First-principles data

Compound; System; Method; Remark; C_Q(¹¹⁵In) [MHz]; η (EFG)
amorphous ternary oxide containing indium and zinc in a mole ratio of 1 to 2; "In atom (neighbours O at 2.10, 2.10, 2.12, 2.23 and 2.24 Å; nearest metal Zn at 2.98 Å; 2.97 Å from the defect) at an O vacancy (charge +2; the missing O was bonded to 2 In and 2 Zn; nearest metals Zn at 2.2 Å, Zn at 2.7 Å, In at 2.8 Å, In at 3.0 Å and Zn at 3.1 Å)"; LAK on r2SCAN geometries; "such values missed their lab check, which had only other elements; a learned potential made the glass"; 311; 0.65